Calculated properties

Compound; Symmetry; System; Method; Remark; Migration barrier for interstitial Cu along the easiest path [eV]
tetragonal La2Pd2O5; P42/m; ion: Cu, by: interstitial, directions: 1; r²SCAN (on a learned potential's structures, which DFT didn't relax again where its forces were small, with any size correction from that potential's own relaxations); -; 2.349
tetragonal TiGe2O6; P42/mnm; ion: Cu, by: interstitial, directions: 1; r²SCAN (on a learned potential's structures, which DFT didn't relax again where its forces were small, with any size correction from that potential's own relaxations); -; 0.615
tetragonal HfGeO4 (hafnium germanate); I41/amd; ion: Cu, by: interstitial, directions: 1; r²SCAN (on a learned potential's structures, which DFT didn't relax again where its forces were small, with any size correction from that potential's own relaxations); -; 0.11
orthorhombic Gd3AlO6; Cmc21; -; r²SCAN (on a learned potential's structures, which DFT didn't relax again where its forces were small, with any size correction from that potential's own relaxations); -; 0.451
orthorhombic LiCdVO4 (lithium cadmium vanadate); Cmcm; -; r²SCAN+U (on a learned potential's structures, which DFT didn't relax again where its forces were small, with any size correction from that potential's own relaxations); -; 0.23
orthorhombic Ag5SiO4; Pnnm; -; r²SCAN (on a learned potential's structures, which DFT didn't relax again where its forces were small, with any size correction from that potential's own relaxations); here with no correction for the supercell's size; 0.631
orthorhombic strontium stannate; Pnma; -; r²SCAN (on a learned potential's structures, which DFT didn't relax again where its forces were small, with any size correction from that potential's own relaxations); -; 0.933
orthorhombic CsB3O5 (cesium triborate); P212121; ion: Cu, by: interstitial, directions: 1; r²SCAN (on a learned potential's structures, which DFT didn't relax again where its forces were small, with any size correction from that potential's own relaxations); -; 1.042
orthorhombic Ca3Ti2O7; Cmc21; -; r²SCAN (on a learned potential's structures, which DFT didn't relax again where its forces were small, with any size correction from that potential's own relaxations); -; 0.29
tetragonal Ba2MnGe2O7; P-421m; -; r²SCAN+U (on a learned potential's structures, which DFT didn't relax again where its forces were small, with any size correction from that potential's own relaxations); here with no correction for the supercell's size; 0.851
α-Zr2N2S; -; ion: Cu, by: interstitial, directions: 1; r²SCAN (on a learned potential's structures, which DFT didn't relax again where its forces were small, with any size correction from that potential's own relaxations); -; 1.315
double perovskite LiBa2ReO6; -; -; r²SCAN (on a learned potential's structures, which DFT didn't relax again where its forces were small, with any size correction from that potential's own relaxations); -; 1.356
In2W3O12; Pbcn; -; r²SCAN (on a learned potential's structures, which DFT didn't relax again where its forces were small, with any size correction from that potential's own relaxations); here with no correction for the supercell's size; 0.597
CaNiSi2O6; C2/c; -; r²SCAN (on a learned potential's structures, which DFT didn't relax again where its forces were small, with any size correction from that potential's own relaxations); -; 0.304
HfV2O7; Pa-3; ion: Cu, by: interstitial, directions: 1; r²SCAN+U (on a learned potential's structures, which DFT didn't relax again where its forces were small, with any size correction from that potential's own relaxations); here with no correction for the supercell's size; 0.337
monoclinic LiTaSiO5; C2/c; -; r²SCAN (on a learned potential's structures, which DFT didn't relax again where its forces were small, with any size correction from that potential's own relaxations); -; 0.377